Computed values

rhombohedral Al4C3, (11-20) facet by r2SCAN+rVV10 → IE (semilocal DFT) 4.74 eV, semilocal electron affinity χ = E_vac − EC 3.06 eV
triclinic Hf14ZrOsO32 (No. 1), (1 1 -3) facet by r2SCAN → surface energy 1.24 J m-2
hexagonal Hf3InC2 (No. 194) by r2SCAN → ρ 11.74 g cm⁻³, cohesive energy Ec 7.05 eV atom⁻¹, DOS at the Fermi level 0.232 per eV per atom
orthorhombic MgPd2Si (No. 62) by r2SCAN → B0 126 GPa
Cu2C3Se3 (P-1), (110) surface by the study of adsorption in HSE06+D4 (starting from r2SCAN's structures) → HSE06+D4 adsorption energy of hydrogen 0.00 eV, HSE06-D4 adsorption energy of CO -0.81 eV, HSE06-D4 adsorption energy of H relative to that of CO 0.81 eV
PdAl (R-3) by r2SCAN+rVV10 → ρ 7.79 g cm⁻³, decomposition energy ΔEd (compound minus competing phases) 6 meV per atom, cohesive energy Ec 5.01 eV atom⁻¹, DOS at the Fermi level 0.21 per eV per atom [observed: density 7.75 g/cm³ (rhombohedral, 298 K, X-ray density, X-ray diffraction)]
Sr2Sc2O5 (Ima2) by r2SCAN+rVV10 → B0 119 GPa
orthorhombic Sr2Ta2O7 (No. 63) by the study of doping limits (r2SCAN, against HSE06's band edges) → n-type doping limit (E_CBM − EF) -0.17 eV